Simulation summary

a single Mo adatom on Al(111) under 3% of biaxial tension by r2SCAN+rVV10 (remark: functionals disagree on its spin) → distance to the nearest Al atom (at its lowest site) 2.42 Å, height above the clean surface's outermost atom (at its lowest site) 1.17 Å, magnitude of its Hirshfeld spin moment (at its lowest site) 1.43 μB